## SrGe₃Si₄ [R-3m]
DFT-r2SCAN results
shear modulus μ: 55 GPa
modulus of elasticity in tension: 132 GPa

## ZrCd₂ [I4/mmm]
DFT-PBEsol results
shear modulus μ: 38 GPa
modulus of elasticity in tension: 99 GPa

## NbMo [Pm-3m]
DFT-r2SCAN results
shear modulus μ: 77 GPa
modulus of elasticity in tension: 207 GPa

## CoNi3Si8 [Pm-3m]
DFT-r2SCAN results
shear modulus μ: 86 GPa
modulus of elasticity in tension: 222 GPa

## Li₃Ti₂V₃FeCo₄Ge₅ [Imm2]
r²SCAN+rVV10 results
shear modulus μ: 104 GPa
modulus of elasticity in tension: 261 GPa

## Sr₂YN₂ [P-3m1]
DFT-r2SCAN results
shear modulus μ: 18 GPa
modulus of elasticity in tension: 48 GPa

## Gd₃ScO₆ [Cmc2₁]
DFT-r2SCAN results
shear modulus μ: 61 GPa
modulus of elasticity in tension: 160 GPa

## Fe6O7 [P21/c]
r²SCAN+U results
shear modulus μ: 37 GPa
modulus of elasticity in tension: 102 GPa

## CdGeN2 [Pna21]
DFT-r2SCAN results
shear modulus μ: 76 GPa
modulus of elasticity in tension: 196 GPa

## LiSi11B6 [P-1]
DFT-r2SCAN results
shear modulus μ: 72 GPa
modulus of elasticity in tension: 172 GPa

## Tc₇C [R-3]
DFT-r2SCAN results
shear modulus μ: 146 GPa
modulus of elasticity in tension: 381 GPa

## Ca₂HgAsP [Cmc2₁]
r²SCAN+rVV10 results
shear modulus μ: 32 GPa
modulus of elasticity in tension: 80 GPa

## PtTiO₄ [Cmmm]
DFT-r2SCAN results
shear modulus μ: 91 GPa
modulus of elasticity in tension: 245 GPa

## chalcopyrite ZnGeSb₂
r²SCAN+rVV10 results
shear modulus μ: 32 GPa
modulus of elasticity in tension: 81 GPa

## Lu₄Ir₇As₆ [Im-3m]
DFT-r2SCAN results
shear modulus μ: 64 GPa
modulus of elasticity in tension: 171 GPa

## SmMnGa [Pnma]
DFT-r2SCAN results
shear modulus μ: 48 GPa
modulus of elasticity in tension: 116 GPa

## NiPdRh2O6 [R3]
r²SCAN+U results
shear modulus μ: 99 GPa
modulus of elasticity in tension: 259 GPa

## LiAgIn₂Te₄ [I-4]
r²SCAN+rVV10 results
shear modulus μ: 12 GPa
modulus of elasticity in tension: 33 GPa

## Li₃BiTe [P4/nmm]
r²SCAN+rVV10 results
shear modulus μ: 15 GPa
modulus of elasticity in tension: 40 GPa

## Li₃Pt₄Ge [I4/mmm]
DFT-r2SCAN results
shear modulus μ: 69 GPa
modulus of elasticity in tension: 180 GPa

## K₂SiN₂ [Ibam]
DFT-r2SCAN results
shear modulus μ: 21 GPa
modulus of elasticity in tension: 55 GPa

## Cu₂ZrO₄ [I4₁/a]
r²SCAN+U results
shear modulus μ: 84 GPa
modulus of elasticity in tension: 223 GPa

## GdBiFe₂O₆ [P2₁/m]
DFT-r2SCAN results
shear modulus μ: 78 GPa
modulus of elasticity in tension: 205 GPa

## Li₄Cu₂O [P4/nmm]
DFT-r2SCAN results
shear modulus μ: 35 GPa
modulus of elasticity in tension: 91 GPa